Relaxed structures from a DFT study of the aqueous equilibrium [Sr(C2HO4)(H2O)6]⁺ ⇌ [Sr(C2O4)(H2O)6] + H⁺; ligand, in any protonation state: oxalate

They can include metastable forms and fragments. Learned potentials proposed many of the starting structures.

A dissolved species (2 C, 15 H, 11 O and 1 Sr atoms, charge +1, singlet), relaxed in B3LYP-D4 in a continuum of water:
29
pbc="F F F"
Sr 0.638 -0.307 0.28
O -3.185 0.937 0.05
C -3.175 1.577 -1.03
O -4.112 2.178 -1.59
C -1.811 1.644 -1.8
O -0.777 1.128 -1.422
O -1.876 2.325 -2.927
O -1.73 -1.43 -0.012
O 0.814 -1.63 -1.954
O 2.222 1.377 -0.919
O -0.94 1.258 1.644
O 0.455 -2.206 2.044
O 2.976 -1.53 0.354
O 2.021 0.772 2.227
H -2.805 2.641 -3.018
H -2.057 -2.085 0.622
H -2.371 -0.685 0.024
H 0.045 -1.975 -2.433
H 1.55 -2.213 -2.195
H 2.108 1.593 -1.857
H 3.177 1.431 -0.76
H -1.125 1.156 2.589
H -1.814 1.219 1.193
H -0.395 -2.523 2.389
H 1.083 -2.321 2.774
H 3.631 -1.359 -0.341
H 3.02 -2.488 0.504
H 2.832 0.355 2.555
H 1.604 1.162 3.011

A dissolved species (2 C, 17 H, 12 O and 1 Sr atoms, charge +1, singlet), relaxed in B3LYP-D4 in a continuum of water:
32
pbc="F F F"
Sr 0.235 0.085 -0.55
O -2.32 -0.298 4.584
C -1.608 -0.182 3.569
O -0.371 0.02 3.495
C -2.382 -0.305 2.212
O -1.865 -0.226 1.116
O -3.678 -0.508 2.36
O 0.612 2.598 -1.42
O 0.925 -1.427 1.501
O -1.087 -2.154 -1.203
O 2.819 0.604 -0.347
O 1.7 -2.107 -1.356
O 0.348 1.784 1.47
O -1.988 1.023 -1.613
O 0.641 0.033 -3.163
H -3.856 -0.537 3.328
H 1.225 2.747 -2.156
H 0.844 3.275 -0.765
H 1.863 -1.546 1.709
H 0.536 -0.994 2.294
H -1.732 -2.181 -1.925
H -0.303 -2.626 -1.538
H 3.446 -0.001 -0.773
H 3.14 1.492 -0.567
H 2.233 -2.094 -2.166
H 2.244 -2.578 -0.707
H 1.171 2.254 1.669
H 0.141 1.26 2.276
H -2.79 0.48 -1.655
H -1.972 1.514 -2.449
H 0.312 0.765 -3.706
H 1.517 -0.171 -3.525

A dissolved species (2 C, 13 H, 10 O and 1 Sr atoms, charge +1, singlet), relaxed in B3LYP-D4 in a continuum of water:
26
pbc="F F F"
Sr 0.291 -0.37 0.016
O -1.77 0.562 1.236
C -2.491 1.47 0.759
O -3.496 2.022 1.246
C -2.067 1.984 -0.655
O -1.106 1.54 -1.257
O -2.83 2.937 -1.147
O 2.496 -1.75 -0.023
O 0.973 -0.433 2.556
O 1.471 0.085 -2.279
O -0.501 -2.655 1.004
O 1.526 1.872 0.503
O -1.308 -1.552 -1.673
H 3.332 -1.442 -0.405
H -0.124 -2.995 1.83
H -1.417 -2.513 -1.743
H 1.897 -0.369 2.841
H 2.427 -0.019 -2.406
H 1.802 2.51 -0.172
H -1.438 -1.217 -2.573
H 2.124 2.017 1.252
H 2.752 -2.352 0.692
H 0.479 0.112 3.188
H 1.234 0.873 -2.792
H -0.723 -3.441 0.483
H -3.532 3.122 -0.483

A dissolved species (2 C, 11 H, 9 O and 1 Sr atoms, charge +1, singlet), relaxed in B3LYP-D4 in a continuum of water:
23
pbc="F F F"
Sr -0.278 -0.451 0.22
O -0.506 1.323 -1.602
C 0.341 2.236 -1.761
O 0.359 3.165 -2.588
C 1.551 2.193 -0.773
O 1.659 1.343 0.095
O 2.447 3.139 -0.945
O 1.356 -0.982 2.123
O -2.131 -1.371 -1.298
O 1.25 -1.943 -1.201
O -1.599 1.275 1.577
O -1.511 -2.203 1.639
H 2.146 3.701 -1.695
H 2.219 -0.557 2.243
H 1.357 -1.743 2.724
H -2.523 -2.257 -1.266
H -2.303 -1.046 -2.196
H 1.072 -2.182 -2.124
H 2.214 -1.996 -1.106
H -1.888 1.168 2.496
H -1.544 2.233 1.436
H -1.286 -2.506 2.532
H -2.404 -2.54 1.47

A dissolved species with 12 outer waters (2 C, 37 H, 22 O and 1 Sr atoms, charge +1, singlet), relaxed in B3LYP-D4 in a continuum of water:
62
pbc="F F F"
Sr -0.797 -0.24 0.612
O -2.613 0.414 2.326
C -3.136 1.55 2.376
O -3.932 2.024 3.21
C -2.734 2.515 1.219
O -1.97 2.179 0.328
O -3.281 3.707 1.263
O 1.288 -1.964 0.477
O 0.237 -0.828 3.013
O 0.384 -0.007 -1.73
O -1.923 -2.559 0.965
O 0.933 1.681 1.166
O -2.643 -0.473 -1.228
H 1.38 -2.349 -0.422
H -1.334 -3.196 1.413
H -2.766 -1.409 -1.503
H 1.195 -0.674 3.011
H 1.268 0.437 -1.751
H 1.094 2.338 0.449
H -2.419 0.031 -2.036
H 1.796 1.227 1.284
H 1.117 -2.708 1.09
H -0.105 -0.282 3.77
H -0.188 0.434 -2.4
H -2.225 -2.976 0.127
H -3.855 3.737 2.062
O -0.802 -4.154 -3.139
H -0.557 -5.067 -2.928
H -0.035 -3.604 -2.839
O 1.546 3.31 -1.004
H 2.148 2.599 -1.337
H 2.103 4.09 -0.86
O 0.202 -3.547 2.52
H 0.183 -2.673 2.972
H 0.483 -4.194 3.183
O -0.704 0.823 4.946
H -0.574 1.653 4.418
H -0.112 0.909 5.708
O 4.572 0.092 -3.549
H 4.067 -0.282 -4.289
H 5.138 -0.638 -3.251
O -0.35 2.931 3.257
H 0.172 2.525 2.523
H 0.196 3.659 3.586
O -2.802 -3.22 -1.567
H -2.111 -3.615 -2.162
H -3.625 -3.696 -1.756
O 3.127 -0.016 0.974
H 3.893 -0.264 1.511
H 2.579 -0.833 0.868
O -1.547 1.197 -3.241
H -1.396 2.115 -2.89
H -1.593 1.273 -4.205
O 2.896 1.048 -1.579
H 3.518 0.699 -2.259
H 3.16 0.66 -0.715
O 1.202 -2.529 -2.232
H 0.871 -1.592 -2.2
H 2.016 -2.503 -2.757
O -1.055 3.526 -1.948
H -1.481 3.202 -1.127
H -0.096 3.503 -1.724

A dissolved species with 12 outer waters (2 C, 39 H, 23 O and 1 Sr atoms, charge +1, singlet), relaxed in B3LYP-D4 in a continuum of water:
65
pbc="F F F"
Sr -0.12 0.374 -0.456
O -4.057 1.368 -1.106
C -3.992 1.87 -2.254
O -4.905 2.356 -2.95
C -2.576 1.9 -2.92
O -1.564 1.491 -2.39
O -2.568 2.42 -4.134
O -2.476 -0.888 -0.656
O 0.398 -0.769 -2.791
O 1.22 2.364 -1.484
O -1.905 1.93 0.644
O -0.087 -1.974 0.829
O 2.457 -0.428 -0.323
O 0.819 0.897 1.962
H -3.494 2.681 -4.343
H -2.704 -1.241 0.232
H -3.122 -0.168 -0.833
H -0.359 -1.379 -2.97
H 1.18 -1.363 -2.722
H 1.252 2.207 -2.456
H 2.159 2.356 -1.196
H -2.226 1.607 1.516
H -2.685 1.855 0.054
H -0.906 -2.009 1.375
H 0.665 -2.007 1.454
H 3.074 0.326 -0.445
H 2.669 -1.104 -1.003
H 1.328 0.115 2.269
H 0.306 1.202 2.746
O 3.742 2.034 -0.377
H 4.59 2.415 -0.647
H 3.52 2.43 0.501
O 2.286 -1.441 2.172
H 2.604 -1.156 1.28
H 3.055 -1.768 2.661
O 2.441 -2.505 -2.139
H 1.768 -3.149 -1.798
H 3.044 -3 -2.713
O 0.603 4.351 3.25
H 1.405 3.979 2.815
H 0.939 4.981 3.906
O 0.311 -3.845 -1.148
H 0.321 -4.771 -0.811
H 0.14 -3.263 -0.369
O -2.654 0.861 3.096
H -3.474 1.172 3.507
H -1.917 1.276 3.606
O -0.445 2.012 4.155
H -0.051 1.781 5.009
H -0.112 2.921 3.932
O -1.671 -2.604 -2.701
H -2.089 -2.062 -1.994
H -1.049 -3.188 -2.21
O -2.539 -1.661 2.018
H -3.081 -2.294 2.51
H -2.604 -0.802 2.502
O 2.679 2.899 2.005
H 2.042 2.137 1.984
H 3.289 2.694 2.731
O 0.363 -6.491 -0.328
H 1.137 -6.705 0.217
H -0.396 -6.749 0.219
O 1.143 1.52 -4.147
H 2.016 1.365 -4.539
H 0.859 0.641 -3.802
